First-principles data

[r2SCAN+SOC] NbMoSi (P-62m), (10-10) surface, 11.9 Å film: work function φ = 4.3 eV
[PBEsol] FeSbTe (P21/c), (001) surface, 11.7 Å film: work function φ = 4.6 eV
[HSE12+SOC] TiNi2Ga (P4/mmm), (110) surface, 4.3 Å film: work function φ = 4.3 eV
[HSE06] Zr2AlSi2, (100) film, about 8 Å thick (on the ordered crystal's own axes), with In for the outermost Al: work function φ = 4.2 eV
[PBEsol] Y₅NiSe₄ (I4/m), (001)-oriented surface, film thickness 11.4 Å: work function φ = 3.1 eV
[r²SCAN] Au8Ag (I4/mmm), (110) surface, 18.3 Å film: work function φ = 5.1 eV
[PBEsol] Ta₂Nb₅ (R3̄m), (0001)-oriented surface, film thickness 19.9 Å: work function φ = 4.0 eV
[r2SCAN+D3(BJ)] V₅Sn (Cmmm), (100)-oriented surface, film thickness 6.5 Å: work function φ = 4.9 eV